First-principles data

rev-vdW-DF2 run on the reaction MoCl4* + Si* → MoCl3* + SiCl* on Si-terminated tetragonal MoSi2(112) (remark: this method missed its lab check; the surface itself rearranges) finished: ΔE‡ from the separately adsorbed reactants = 0.70 eV
DFT-PBEsol run on monoclinic (P21/c) ZrO2 with Gd on 6.25% of the cation sites, Sc on 6.25% of the cation sites and compensating vacancies on 3.12% of the O sites, stress-free, one quasi-random Zr28Gd2Sc2O62 cell finished: direction-averaged clamped-strain static permittivity = 20.1, lowest principal static κ at fixed strain = 17.4, intermediate principal value of the clamped static dielectric tensor = 20.6, highest principal static relative permittivity at constant strain = 22.4
DFT (r2SCAN) run on a-InGaZnO (In:Ga:Zn = 10:1:1), O atom (bonded to 4 In; 3.84 Å from the defect) at interstitial H (charge +1; as a hydroxyl; nearest metals In at 2.5 Å, In at 2.6 Å, In at 2.6 Å, In at 2.9 Å and In at 3.1 Å) (remark: not checked against measurements; a learned potential made the glass; without the cell's charged background, about 0.2 eV higher per unit of positive charge; with the core hole its sign may differ) finished: initial-state O 1s core-level binding energy shift relative to the O average in the defect-free film = 0.26 eV, initial-state O 1s core-level binding energy shift relative to the same atom in the defect-free structure = 0.10 eV
transition-state theory on r2SCAN+rVV10 (no better than guessing on published processes) run on bare W(110) versus amorphous Si2N2O with 1.7 NH2, 3.4 OH and 3.4 NH per nm², initial uptake of tetrakis(dimethylamido)hafnium after the inhibitor aniline (100 Pa; a full layer wherever it stays), precursor partial pressure 10 Pa (remark: this method missed its lab check on sticking probabilities; first steps on ideal surfaces, not a film's selectivity; one patch of a glass that a learned potential made; the slab has a lower form; this approach missed its lab check on selectivity; uptake on W(110) is rough) finished: decadic logarithm of the uptake rate ratio r(W(110))/r(Si2N2O) at 150 °C = -3.8, decadic logarithm of the uptake rate ratio r(W(110))/r(Si2N2O) at 250 °C = -4.1
scalar-relativistic LDA run on pair of neutral Kr and Rb atoms in vacuum, lowest-lying state found, measured from the free-atom dissociation limit (remark: not checked against measurements) finished: energy relative to the separated atoms at R = 0.7 Å = 669.9 eV, energy relative to the separated atoms at R = 0.8 Å = 419.5 eV, energy relative to the separated atoms at R = 0.9 Å = 277.6 eV, energy relative to the separated atoms at R = 1 Å = 188.9 eV, energy relative to the separated atoms at R = 1.1 Å = 130.5 eV, energy relative to the separated atoms at R = 1.2 Å = 91.94 eV
r2SCAN+rVV10 run on single Y adatom on a free-standing pristine 1T-TiS2 monolayer (remark: not checked against measurements) finished: trans-sheet penetration energy barrier measured from the as-landed position = 3.38 eV
ωB97X-D3(BJ) run on the gas-phase reaction HfCpCl3 + cyclo[NHSiH2NHSiH2] → Hf(cyclo[NSiH2NHSiH2])Cl3 + CpH, second reactant: a molecular model of a silazane ring of two Si; surface modeled: silicon nitride (remark: a structure keeps a stray imaginary mode) finished: S(products) − S(reactants) at 298 K and 1 bar = 13.7 J/(mol K), ΔZPE_rxn = -4.2 kJ/mol
optB88-vdW//rev-vdW-DF2 run on SiHCH3 adsorbate on Ru(0001) (remark: the same calculation in rev-vdW-DF2 missed its lab check; a bond is so stretched that an adsorbate may be little more than its pieces) finished: E_form (ref. CH4(g), SiH4(g), H2(g)) = -1.89 eV